DFT results

TaRuSb (space group F-43m, No. 216), substitutional cobalt impurity at the ruthenium site, 1/8 substitution / PBEsol / cell parameter a: 6.098 Å / average distance from the dopant site to its 8 nearest neighbors: 2.595 Å / change in cell volume per atom: -1.244 %
PtPdSi2 (space group Pmn21, No. 31), substitutional cobalt impurity at the palladium site, 12.5% Co doping / r2SCAN / mean density of states in a window of roughly ±0.4 eV centred on EF: 0.249 states/eV per atom
HfNbC2 (space group R-3m, No. 166), (10-10) surface, 5.5 Å thick film / PBEsol / surface energy σ: 3.91 J m⁻²
GaAlN2 (space group P3m1, No. 156), (11-20) surface, 9.4 Å thick film / HSE06@PBE / ionisation energy: 6.72 eV